Simulation summary

formula & space group & theory & result & measured \\
\hline
InGaAsP & #1 & DFT-PBE & density 4.827 g/cm³; mean distance to the nearest neighbour 2.475 Å; lattice constant a 7.938 Å; lattice constant b 7.941 Å; lattice constant c 8.256 Å & - \\
MgS & #186 & DFT-PBE & density 2.030 g/cm³; mean distance to the nearest neighbour 2.463 Å; lattice constant a 4.032 Å; lattice constant c 19.64 Å; mean distance from the Mg site to its 4 nearest neighbours 2.465 Å & MgS (Fm-3m): density 2.66 g/cm³ (calculated from X-ray cell) \\
Li$_4$BN$_2$Cl & #123 & DFT-PBEsol & density 1.237 g/cm³; mean distance to the nearest neighbour 1.872 Å; lattice constant a 4.186 Å; lattice constant c 7.816 Å; mean distance from the Li site to its 2 nearest neighbours 2.094 Å & - \\
W$_4$Te$_7$S & #8 & rev-vdW-DF2 & density 9.337 g/cm³; mean distance to the nearest neighbour 2.656 Å; lattice constant a 28.71 Å; lattice constant b 3.487 Å; lattice constant c 6.032 Å; β of the conventional cell 102.0 ° & - \\